Calculated properties

1. H diffusion in bulk Cu: rev-vdW-DF2 (remark: the same calculation in r2SCAN missed its lab check) migration barrier of the interstitial H 0.32 eV